DFT results

We ran r2SCAN meta-GGA on tetragonal VRe4B3(001) surface [I4/mcm] and found that its surface energy σ is 3.22 J/m².
We ran DFT (PBEsol) on cubic Sr2Nb2O7 [Fd-3m] (remark: with most of the surface rearranged) and found that its equilibrium morphology flatness is 1, its elongation of the Wulff shape is 1 and its sphericity of the Wulff shape is 0.95.
We ran r2SCAN meta-GGA on orthorhombic Ta3Ga2B4(001) surface [Immm] and found that its non-dissociative H2O adsorption energy with the r2SCAN functional is -0.51 eV.
When triclinic Mg7Zn3Ni5O15 [P1] is calculated with r²SCANh (remark: the magnetic order is undecided), the maximum local magnetic moment is 1.66 Bohr magnetons, the volume magnetization μ0M is 0.00 T and the magnetic energy difference ΔE = E_other − EFM (lowest-energy other order) is -104 meV per magnetic atom.
We ran r²SCAN+rVV10 on hexagonal PdBi [P6_3/mmc] and found that its E_form is -0.31 eV per atom.
When cubic CdRh2S4 [Fd-3m] is calculated with r²SCAN+rVV10, the shear elastic modulus is 37 GPa and the elastic modulus is 101 GPa.
We ran r2SCAN meta-GGA on hexagonal Pd6Ge2S(11-21) surface [P-62m] (remark: on the PdS side of (11−21), with the saddle 0.05 eV below the gas) and found that its Ea(H2(g) dissociative adsorption, r2SCAN) is 0 eV.
We ran r2SCAN meta-GGA on cubic ZrSe2(100) surface [Fd-3m] and found that its surface energy σ is 0.47 J/m².
When L12 Fe3Pt [Pm-3m] is calculated with r2SCAN meta-GGA, the average energy of a set of vacancies is 1.57 eV.
When the (112) surface of Ba2CeThO6 [P21/c] is calculated with r2SCAN meta-GGA (remark: perhaps lowered by a distortion), the surface energy σ is 0.91 J/m².
When Zr24SbO47 [P1] is calculated with r2SCAN meta-GGA (remark: the magnetic order is undecided), the magnetic moment per atom is 0.01 μB/atom.
We ran r²SCAN+rVV10 on trigonal CsBa6Ti3Ru2O18 [P-3m1] and found that its volume is 15.5 Å³ per atom.
We ran r2SCAN meta-GGA on monoclinic GaZr4P2Te4 [P2/m] and found that its shear elastic modulus is 22 GPa and its elastic modulus is 53 GPa.
We ran HSE06 hybrid DFT on rhombohedral CaAlSnN3 [R3m] and found that its E_form is -0.69 eV per atom.
When rhombohedral MgZr2TiC2N2 [R-3m] is calculated with r2SCAN meta-GGA, the K0 is 212 GPa.
When monoclinic PbGaF7 [P2_1] is calculated with r2SCAN meta-GGA, the K0 is 57 GPa.
When monoclinic MgSnS2 [P2_1/m] is calculated with HSE06+D3, the magnetic moment per atom is 0.00 μB/atom.
We ran HSE06 hybrid DFT on orthorhombic NdAsO3 [Pnma] (remark: 4f levels left out) and found that its calculated band gap Eg is 3.65 eV.
We ran r²SCAN+rVV10 on monoclinic Cu2NS4 [C2/m] and found that its D_calc is 3.71 g/cm^3, its energy relative to competing phases is 64 meV atom⁻¹, its E_coh is 3.75 eV per atom and its total density of states (TDOS) at EF is 0.33 per eV per atom.
When cubic TiSn6O8 [F-43m] is calculated with r²SCAN+rVV10, the volume is 19.7 Å³ per atom.
When cubic PrRhTe(331) surface [F-43m] is calculated with r2SCAN meta-GGA (remark: may be polar), the surface energy σ is 1.01 J/m².
We ran r²SCAN+rVV10 on orthorhombic Cs2GeCl4 [Fmm2] and found that its shear elastic modulus is 7 GPa and its elastic modulus is 19 GPa.
When hexagonal ZrTa2Ga2C2(0001) surface [P6_3/mmc] (slab: large) is calculated with the study of adsorption in BEEF-vdW (on RPBE's structures), the σ(E_ads) of CO from the BEEF-vdW ensemble is 0.16 eV.
When the (0001) surface of LiMgB3C3 [R-3c] is calculated with r2SCAN meta-GGA, the E_vac − EF is 3.08 eV.
When Rh4Ga3Sn [P4/mmm] is calculated with r2SCAN meta-GGA, the magnetic moment per atom is 0.00 μB/atom.
We ran r2SCAN meta-GGA on orthorhombic NaLaTi2O6(101) surface [Cmmm] and found that its surface energy σ is 1.16 J/m².
When hexagonal B13C3N12 [P-6] is calculated with r2SCAN meta-GGA, the E_form is -1.09 eV per atom.
We ran r2SCAN meta-GGA on triclinic HgIn32Sn8S31 [P1] and found that its volume is 27.4 Å³ per atom.
We ran HSE06, with the vacuum from r²SCAN on the (100) surface of BaSi2O2N2 [Pbcn] and found that its HSE06 ionization potential of the most stable surface is 3.16 eV and its electron affinity (EA) from the HSE06 hybrid functional is -1.28 eV.
We ran r²SCAN+rVV10 on monoclinic Hg2CdTe3 [Cc] and found that its volume is 34.7 Å³ per atom.
When cubic Zr6Pt7Ga16 [Fm-3m] is calculated with r²SCAN, harmonic, the r2SCAN frequency of the lowest optical mode at Γ (negative values denote imaginary frequencies) is -47 cm-1, the r2SCAN maximum zone-center phonon frequency without the nonanalytic correction is 229 cm-1, the lowest r2SCAN phonon frequency at zone-boundary points q = G/2 (negative if imaginary) is -59 cm-1, the phonon ω_min (r2SCAN, negative if imaginary, else 0) is -59 cm-1 and the r²SCAN maximum phonon frequency ω_max is 232 cm-1.
We ran r2SCAN meta-GGA on trigonal Hf4Ge2N3 [P-3m1] and found that its volume is 14.0 Å³ per atom.